*CH2C(C)CH2 → *CH2CC + *CH2 on the Al-terminated (10-11) facet of Ni2Al3; harmonic transition-state theory on r2SCAN+rVV10//rev-vdW-DF2 (remark: the same calculation in rev-vdW-DF2 missed its lab check on barriers); log10(kf/s⁻¹) at 200 °C -2.9; log10(kf/s⁻¹) at 300 °C 0.1; log10(kf/s⁻¹) at 400 °C 2.2; log₁₀(k_−1/s⁻¹), reverse step, per site with θ = 1 for each reacting adsorbate, T = 300 °C 2.3
reaction Ir(hfac)(CO)2* → Ir(hfac)(CO)* + CO* on Ir(211) precovered with 7.7 NH per nm², 1.82 nm² cell, hfac: hexafluoroacetylacetonate; harmonic transition-state theory on optB88-vdW//rev-vdW-DF2 (remark: the same calculation in rev-vdW-DF2 missed its lab check on clean surfaces' barriers; an adsorbed state may be short-lived; it may split as it lands; may be too fast, as any rise to the separated fragments isn't counted); log10(kf/s⁻¹) at 200 °C 12.9; log10(kf/s⁻¹) at 300 °C 13.0; log10(kf/s⁻¹) at 400 °C 13.1